## trigonal InGaAlSb3 (P3m1, #156)
DFT-PBEsol results
ΔHf: -0.08 eV atom⁻¹

## CoSb6Te2 (P-62m), at 4 GPa
DFT (LDA) results
average volume per atom: 23.6 A^3/atom

## Ga5Al3P4As4 (R3m)
MACE-MPA-0 (machine-learned potential) results
VRH shear modulus G: 39.56 GPa
E_Hill: 101.8 GPa
elastic stiffness coefficient c11: 141.6 GPa
elastic stiffness coefficient c12: 55.39 GPa
elastic stiffness coefficient c13: 44.07 GPa
elastic stiffness coefficient c33: 147.1 GPa

## hexagonal YAlO3 (P63/mmc)
DFT-PBEsol results
theoretical direct gap Eg,dir: 3.786 eV